a-InGaZnO4 model prepared by cooling at 270 K/ps, H atom (of a hydroxyl; nearest O at 0.972 and 2.50 Å; its O has In at 2.15 Å (which has 5 O), In at 2.19 Å (6 O)) at interstitial H (charge +1; as a hydroxyl; nearest metals Zn at 2.6 Å, In at 2.6 Å, In at 2.7 Å, Ga at 3.4 Å and Ga at 3.4 Å) | LAK on r2SCAN geometries (remark: such values missed their lab check, which had only other elements; a learned potential made the glass) | NQCC C_Q for ²H: 0.286 MHz | quadrupole asymmetry parameter η: 0.02